Simulation summary

r2SCAN+D3(BJ) run on monoclinic Br2S2Zr in C2/m, monoclinic, atomically thin sheet, 3-layer stack finished: ionization potential = 6.35 eV
HISS run on monoclinic S4Se6Sn3Ti2 in Cm, monoclinic, atomically thin sheet, 2-layer stack (remark: doubtful) finished: ionization potential = 6.66 eV
HISS run on (100) tetragonal AsCu2NiS4 surface in I-42m, tetragonal, 10.4 Å thick layer finished: ionization potential = 5.73 eV
DFT-r2SCAN run on (11-20) rhombohedral ordered PbSe0.5Te0.5 surface in R3m, rhombohedral, 4.3 Å thick layer finished: ionization potential = 4.96 eV
r2SCAN+D3(BJ) run on (100) monoclinic LiNaO2Zn surface in C2/m, monoclinic, 15.8 Å thick layer finished: ionization potential = 4.13 eV
DFT-PBEsol run on CsMnBiCl6 in P312, (11-20) surface, 3.4 Å film finished: ionization potential = 5.49 eV
DFT-HSE06 run on (100) monoclinic Mg2N2Zn surface in C2/m, monoclinic, 9.3 Å thick layer finished: ionization potential = 5.19 eV
DFT-HSE06 run on (110) tetragonal Cd2OS surface in I-42d, tetragonal, 3.9 Å thick layer finished: ionization potential = 6.61 eV
HISS run on monoclinic MoS2Te2Zr in Cm, monoclinic, atomically thin sheet, 1-layer (remark: doubtful) finished: ionization potential = 6.36 eV
rVV10 run on Sb2SSeTe in Cm, sheet, 2 layers (remark: doubtful) finished: ionization potential = 5.66 eV
DFT (LDA) run on TlGeF2Br in P21/m, sheet, 2 layers finished: ionization potential = 6.02 eV
AM05 run on scheelite-type YVO4 in I41/a, (101) surface, 4.6 Å film finished: ionization potential = 6.65 eV